DFT results

With r2SCAN, we obtain for a Ga atom (bonded to 5 O; to 4 O without the defect; 3.71 Å from the defect) at an O vacancy holding one H (charge +1; as H on metal; the missing O was bonded to 2 Ga and 1 Zn; nearest metals Zn at 2.0 Å, Ga at 2.5 Å, Ga at 3.3 Å, In at 3.6 Å and In at 3.7 Å) in reduced-density amorphous InGaZnO4 (ρ = 4.75 g cm⁻³) (remark: such values missed their lab check; a learned potential made the glass; includes a lasting rearrangement of the glass; the sign means little, as η is near 1) a quadrupole interaction constant C_Q of the ⁷¹Ga nucleus of -20.8 MHz and a η (EFG) of 0.95.
Calculations on a Ga atom (bonded to 5 O; 3.30 Å from the defect) at interstitial H (charge -1; as a hydroxyl; nearest metals Ga at 2.5 Å, Ga at 2.5 Å, Ga at 2.8 Å, Ga at 3.0 Å and Ga at 3.0 Å) in amorphous Ga2O3 with LAK on r²SCAN geometries (remark: such values missed their lab check; a learned potential made the glass; metals trap two of the electrons, and in HSE06 such forms are almost never as stable as charge +1; includes a lasting rearrangement of the glass) yield a quadrupole interaction constant C_Q of the ⁷¹Ga nucleus of -6.9 MHz.